- Ta2NbWSi8 in P2/m: HSE06 D(E) averaged from about 0.4 eV below to about 0.4 eV above EF 0.211 states/eV per atom
- Ir4Cu3O12 in Im-3: MS-PBEl D(E) averaged from about 0.4 eV below to about 0.4 eV above EF 0.727 states/eV per atom